Calculated properties

At the GGA-PBEsol level, AgS₂Y (C2, no. 5) shows an electron effective mass of 0.45 electron masses.
According to r²SCAN, B₂Li₂SSe₃ (C2, no. 5) has an electron effective mass of 0.41 electron masses.
At the HSE06+D3(BJ) level, a sheet of Bi2Sb2S3Te3 (Pm) (1 layer) shows an electron effective mass of 0.16 electron masses.
According to EV93, a sheet of Sr2ZnO2I2 (I4/mmm) (1 layer) has an electron effective mass of 0.42 electron masses.
According to GGA-PBEsol, Al₂S₂Te (I4₁md, no. 109) has an electron effective mass of 0.37 electron masses.
At the r²SCAN level, Ag₂CaSe₂ (P3̄m1, no. 164) shows an electron effective mass of 0.14 electron masses.
At the r2SCAN+D3(BJ)-ATM level, CdMgSe₂ (P4̄m2, no. 115) shows an electron effective mass of 0.17 electron masses.
According to r²SCAN, BaISbSr (R3m, no. 160) has an electron effective mass of 0.41 electron masses.
According to HSE, AsCdInS (R3m, no. 160) has an electron effective mass of 0.08 electron masses.
According to GGA-PBEsol, beta-NaS (P6₃/mmc, no. 194) has an electron effective mass of 0.49 electron masses.
At the PBEsol+D3 level, Cs2LiSb (Cmcm) shows an electron effective mass of 0.17 electron masses.
At the r2SCAN+D3(BJ) level, Si3GeS4Se4 (P1) shows an electron effective mass of 0.91 electron masses.
At the HSE level, a sheet of CaPb2O2Cl2 (C2/m) (1 layer) shows an electron effective mass of 0.42 electron masses.
According to rVV10, FGaS (P3m1, no. 156) has an electron effective mass of 0.26 electron masses.
According to r²SCAN, Ba₂Bi₂Mg (Cmc2₁, no. 36) has an electron effective mass of 0.13 electron masses.
At the LDA level, α-PbO2-type GeO₂ shows an electron effective mass of 0.23 electron masses.
At the HLE17 level, BiCs₃CuRb₂Sb (R3m, no. 160) shows an electron effective mass of 0.21 electron masses.
At the MVS level, Ba₂S₅Si (Cm, no. 8) (remark: doubtful) shows an electron effective mass of 1.01 electron masses.
At the r²SCAN level, AlBe₂GaN₆Si₂ (P1, no. 1) shows an electron effective mass of 0.38 electron masses.
At the r²SCAN level, Ge2Sn4S4TeSe (Cm) shows an electron effective mass of 0.31 electron masses.
According to EV93, As₃BiSe₆ (P2₁/m, no. 11) has an electron effective mass of 0.25 electron masses.
At the TASK level, a 2D form of S₄SnTe (Pmn2₁, no. 31) (2 layers) (remark: doubtful) shows an electron effective mass of 0.33 electron masses.
According to r2SCAN+D3(BJ), a 2D form of Br₆Ca₂Pb (C2/m, no. 12) (2 layers) has an electron effective mass of 0.71 electron masses.
At the PBEsol+D3 level, CdCl₂FK (P2₁/m, no. 11) shows an electron effective mass of 0.50 electron masses.